First-principles data

cubic HfCu (space group Pm-3m, no. 221) / DFT (PBEsol) / volume per atom: 16.3 Å³/atom
CdZnS2 (space group R3m) / Stillinger-Weber (force field) / volume per atom: 22.2 Å³/atom
Ca4Sb2Se (space group P-6m2) / SevenNet-0 (machine-learned potential) (remark: doubtful: it relaxed to a cell whose proportions differ from the given one's by over 8%) / volume per atom: 35.0 Å³/atom
cubic Ca3NbO4 (space group Pm-3m, no. 221) / DFT (PBEsol) / volume per atom: 12.4 Å³/atom